B-doped anatase TiO2 with 2 B substituting for Ti and 1 oxygen vacancy per 8 formula units (lowest in energy of the arrangements tried, cell shape and volume relaxed, space group P1) was studied in r2SCAN+rVV10 (remark: not checked against measurements; the anatase cell is probably only metastable), where its effective co-ordination number of boron equals 2.9, its largest deviation of B from its ideal lattice site equals 1.20 Å and its largest deviation of O from its ideal lattice site equals 0.49 Å.

Within r2SCAN+rVV10, monoclinic P21/c HfO2 with 6.25% cation-site B doping and 1.56% of O sites vacant for charge compensation (cell and ions relaxed to zero stress, single Hf30B2O63 SQS cell) is found to have an ECN(B) of 3.0, an average bond length of B of 1.384 Å, an ECN(Hf) of 6.6, an average bond length of Hf of 2.122 Å, an ECN(O) of 3.1 and an average bond length of O of 2.050 Å.